DFT results

According to rev-vdW-DF2, the band of the Si-H stretch of SiH bonded to two Cl and Ge (one mode per cell) at the reacting site after the step SiH2Cl2(g) → SiHCl2* + H* (at the two atoms of one dimer (bare Ge and bare Ge)) on Si(001)-2×1 surface without adsorbates (cell area 2.4 nm²) (remark: the product may have lower forms) has a band position (harmonic approximation) of 2124 cm^-1.

According to rev-vdW-DF2, the band of the antisymmetric N-H stretch of NH2 bonded to Hf (one mode per cell) at the reacting site after the step O-HfCl3* + NH3 → O-HfCl2(NH2)* + HCl (earlier: HfCl4 binds at O-H and loses Cl as HCl) on α-cristobalite SiO2(101) with 4.9 single silanols per nm² (1.6 nm² cell) (remark: such values missed their lab check in r2SCAN+rVV10; the product may have lower forms) has a band position (harmonic approximation) of 3460 cm^-1.